PBEsol run on La6NbO12 in R-3 finished: density of states within about 0.4 eV of the Fermi energy = 0.839 states/eV per atom
r2SCAN+rVV10 run on NbMo4Pt2Cu in P-4m2, Pd substituting for Cu, 1 in 4 finished: density of states within about 0.4 eV of the Fermi energy = 0.751 states/eV per atom
r2SCAN run on cubic zirconium carbide, Mo at the Zr position (Mo_Zr), 1 out of 16 finished: density of states within about 0.4 eV of the Fermi energy = 0.212 states/eV per atom
PBEsol+SOC run on TiCoGe in P31m, Pd at the Ge position (Pd_Ge) (next to 3 Co and 6 Ti), 1 out of 9 finished: density of states within about 0.4 eV of the Fermi energy = 0.788 states/eV per atom, total magnetic moment per cell = 6.138 μB, highest spin magnetic moment among all atomic sites = 1.005 μB, largest magnitude of the atomic orbital moment μ_L = 0.044 μB
PBEsol run on Sr4MnRe3Si4 in I-42m (remark: not the ground state) finished: density of states within about 0.4 eV of the Fermi energy = 0.723 states/eV per atom, spin polarization near the Fermi level = -2.37 %, modulus of rigidity (Hill average) = 24.44 GPa, modulus of elasticity (Hill average) = 58.70 GPa, ω_max(Γ) of the simulation cell = 361.6 cm⁻¹, highest spin magnetic moment among all atomic sites = 2.898 μB
HSE06 run on Pt4GaSi in P4/mmm, neutral Si vacancy (V_Si), 24-atom supercell finished: density of states within about 0.4 eV of the Fermi energy = 0.271 states/eV per atom
rVV10 run on NbWS2Te2 in Cm finished: density of states within about 0.4 eV of the Fermi energy = 0.558 states/eV per atom
HSE12s run on TiTaC2 in R-3m, Mo substituting for Ti (site 2 of 3), 25% Mo finished: density of states within about 0.4 eV of the Fermi energy = 0.243 states/eV per atom